When a Zn atom (bonded to 4 O at 1.87 to 2.06 Å) in low-density amorphous structure of InGaZnO4 at 5.53 grams per cubic centimetre (defect-free, quenched sample 1) is calculated with r²SCAN (remark: such values missed their lab check; a learned potential made the glass), the electric quadrupole interaction constant C_Q(⁶⁷Zn) is 22.5 MHz and the quadrupole asymmetry parameter η is 0.72.
We ran HSE06 on r2SCAN geometries on a Zn atom (bonded to 4 O; 2.57 Å from the defect) at interstitial H (charge +1; as a hydroxyl; nearest metals Zn at 2.5 Å, Zn at 2.6 Å, Zn at 2.6 Å, Zn at 2.9 Å and Zn at 3.0 Å) in amorphous In-Ga-Zn oxide (In:Ga:Zn = 1:1:2) (remark: such values missed their lab check; a learned potential made the glass; includes a lasting rearrangement of the glass) and found that its electric quadrupole interaction constant C_Q(⁶⁷Zn) is 24.7 MHz.